Calculated properties

RbK₂IrH₆ in Fm-3m / DFT (r2SCAN) / distance to the next valence band 0.00 eV
RbKAuAs in Ama2 / r2SCAN+rVV10 / distance to the next valence band 0.58 eV
FrNa2SbS4 in I-42m / r2SCAN+rVV10 / distance to the next valence band 0.00 eV
C₄H₈N₄ in P2₁/c / r2SCAN+rVV10 / distance to the next valence band 0.00 eV
Y4Te2SeS4 in C2/m / r2SCAN+rVV10 / distance to the next valence band 0.23 eV
K₂SeBr₄ in I4/mmm / r2SCAN+rVV10 / distance to the next valence band 0.77 eV
Sr2LuTaO6 in P21/c / DFT (r2SCAN) / distance to the next valence band 0.00 eV
La₂OS₂ in P2₁/c / DFT (r2SCAN) / distance to the next valence band 0.17 eV
KBaGaF6 in P312 / DFT (r2SCAN) / distance to the next valence band 0.00 eV
C14H14F3NO2 in P-1 / r2SCAN+rVV10 / distance to the next valence band 0.13 eV
KPbBr3 in R3c / r2SCAN+rVV10 / distance to the next valence band 0.96 eV
Ra2PbSe3 in Immm / r2SCAN+rVV10 / distance to the next valence band 0.10 eV